DFT results

Compound, Case, Theory, Remark, Isotropic hyperfine constant a of yttrium-89 [MHz], Axial component b of the ⁸⁹Y hyperfine tensor (where A∥ = a + 2b) [MHz]
cubic yttria, "nearest-neighbor V_O–Si_Y pair, charge +2, spin 1/2, on the Y site with 6 O at a mean 2.28 Å, about C1 symmetry, nucleus: Y with 5 O at 2.20 to 2.51 Å, 4.01 Å from the atom with the most spin", DD-PBE0 on HSE06 geometries, "hardly checked against measurements for such a metal; the orbital term is left out, and may be large; the isotropic part lacks core polarization", -63.6, -5.49